First-principles data

With SevenNet-0 (machine-learned potential), we obtain for the neutral Hg vacancy (V_Hg) in Hg3 Mg5 (space group No. 193) (32-atom cell, Hg-rich growth conditions) a formation energy of 0.9 eV.
With r²SCAN, we obtain for the neutral Ge vacancy (V_Ge) in kesterite Cu2ZnGeSe4 (32-atom cell, μi = μi(pure element)) (remark: doubtful: it includes the strain energy of another functional's geometry) a formation energy of 2.0 eV.
With PBEsol, we obtain for a neutral Ag vacancy (site 2 of 3) in Li3Ag3Cl5Br (space group P3m1) (36-atom cell, from the pure elements) a formation energy of 0.3 eV.
Calculations on a neutral interstitial H atom (H_i) in Si2 Ta1 (space group No. 151) (27-atom cell, Si-rich growth conditions) with PET-OMat-S (machine-learned potential) yield a formation energy of 1.2 eV.
With MACE-MPA-0 (machine-learned potential), we obtain for the neutral Si vacancy (V_Si) (site 5 of 5) in Ge6 Si5 Sn1 (space group No. 6) (24-atom cell, μi = μi(pure element)) a formation energy of 1.8 eV.
With PET-OMAD-S (machine-learned potential), we obtain for the neutral Ru vacancy (V_Ru) (next to 8 Al, 1 Cu and 5 Ru) in Al2 Cu1 Ru1 (space group No. 38) (24-atom cell, μi = μi(pure element)) a formation energy of 1.9 eV.
Calculations on the neutral Al vacancy (V_Al) (site 2 of 7) in Al7 As4 Sb3 (space group No. 160) (42-atom cell, μi = μi(pure element)) with MACE-MPA-0 (machine-learned potential) yield a formation energy of 1.8 eV.
Calculations on the neutral Hf vacancy (V_Hf) (site 1 of 2) in Hf4 N5 Zr1 (space group No. 166) (30-atom cell, μi = μi(pure element)) with PET-OMAD-S (machine-learned potential) yield a formation energy of 2.4 eV.
With r²SCAN, we obtain for a neutral interstitial N atom (N_i) in Al2 Si2 Sr1 (space group No. 164) (45-atom cell, μi = μi(pure element)) (remark: doubtful: it includes the strain energy of another functional's geometry) a formation energy of -0.3 eV.
With r²SCAN, we obtain for a neutral In vacancy in Y2ScInN4 (space group I4/mmm) (32-atom cell, from the pure elements) (remark: doubtful: it includes the strain energy of another functional's geometry) a formation energy of 4.4 eV.
Calculations on the neutral In vacancy (V_In) (site 3 of 4) in In2 S1 Se1 (space group No. 156) (32-atom cell, μi = μi(pure element)) with LDA (remark: doubtful: it includes the strain energy of another functional's geometry) yield a formation energy of 2.8 eV.
Calculations on the neutral Ge vacancy (V_Ge) (site 3 of 5) in Ge5 Si5 Sn2 (space group No. 6) (24-atom cell, μi = μi(pure element)) with LDA (remark: doubtful) yield a formation energy of 2.3 eV.